Simulation summary

We ran PBEsol on r²SCAN+rVV10 geometries on anatase-phase TiO₂ with antimony substituting for 4 of the titanium atoms and 1 titanium vacancy in 16 formula units (lowest-energy configuration found, zero stress, space group P1, axes of the ideal anatase cell with a ≤ b) (remark: not checked against measurements) and found that its mean Born effective charge of Ti along a is 5.61 e, its mean Born effective charge of Ti along b is 5.78 e, its mean Born effective charge of Ti along c is 5.27 e, its mean Born effective charge of Sb along a is 5.95 e, its mean Born effective charge of Sb along b is 5.40 e and its mean Born effective charge of Sb along c is 5.07 e.

When the band of the N-C stretch of CH3 bonded to N (mixed with the C-C stretch of CH3 bonded to C; N-C stretch of CH2 bonded to C and N; 2 modes per cell) at the reacting site after the step N-H* + Hf(NEtMe)4 → N-Hf(NEtMe)3* + HNEtMe on Si(100)-(2×1), with one NH2 and one H on each dimer, and every NH2 on the same side of the row (1.2 nm² cell) is calculated with r²SCAN+rVV10 (remark: the product may have lower forms), the harmonic wavenumber (intensity-weighted mean) is 997 cm-1.

We ran r2SCAN on Cl migration by the interstitial mechanism in cubic Sc2O3 [Ia-3] (path: the lowest for long-range travel, charge +1) (remark: a rival form or path lies close; it may have changed its form; not checked against measurements) and found that its migration barrier at -2% biaxial strain in the (001) plane in the most favourable orientation is 1.575 eV.

We ran HSE06-D3//r²SCAN+rVV10 on Hf(NMe2)4 adsorbed on AlN(10-10), with one F on each top Al and one H on each top N (coverage 1.08 per nm², intact) (remark: not checked against measurements) and found that its adsorption energy (negative if bound) is -1.05 eV.

When the recoil ejection of MoN from the surface of N/Mo(100) at a coverage of 15.2 atoms/nm² (outward normal recoil on the MoN moiety as a whole, bridging ligands shared with neighbours included, surface coordination 8 Mo-Mo/3 Mo-N/2 N-Mo, Mo 1.07 Å down from the highest atom, 0.79 nm² surface cell, 0 K) is calculated with r2SCAN (remark: this method missed its lab check on differences between elements' cohesive energies), the frozen-atom removal energy (to take neutral MoN far away with every atom frozen) is 10.17 eV.

We ran r²SCAN on HSE06 geometries on a P vacancy complexed with a H interstitial defect (V_P–Hᵢ) in zinc-blende indium phosphide [F-43m, no. 216] (charge +1, spin 1/2, about Cs symmetry, nucleus: In with 4 P at 2.55 to 2.56 Å, 4.23 Å from the atom with the most spin, mean of 2 alike) (remark: this charge is never the stable one) and found that its net spin on the atom (in its Voronoi cell) is 0.018 electrons.

We ran ωB97X-D3(BJ) on the gas-phase formation of GeH(CH₃)₃ and AlH(CH₃)₂ from GeH₂(CH₃)₂ and Al(CH₃)₃ via ligand exchange and found that its Ge-C distance (new bond in the first product) is 1.95 Å, its Ge-C Mayer bond order (new bond in the first product) is 1.05, its Hirshfeld charge on the Ge in the first product is 0.36 e, its Al-H distance (new bond in the second product) is 1.59 Å, its Al-H Mayer bond order (new bond in the second product) is 0.94 and its Hirshfeld charge on the Al in the second product is 0.55 e.

When the etch step *Y + *OH + HBr(g) → *Y-Br + H2O(g) (HBr turning OH into H2O; once the site has reacted with 1 HBr) on clean bixbyite Y₂O₃(111) surface (A_cell = 1.94 nm²) is calculated with r²SCAN+rVV10, the highest occupied level of the slab (after the step, with any gaseous product gone, relative to vacuum) is -6.10 eV, the lowest unoccupied level of the slab (after the step, with any gaseous product gone, relative to vacuum) is -2.58 eV and the change in the cell's outward dipole (after the step, with any gaseous product gone, from the surface before the step) is -0.31 e Å.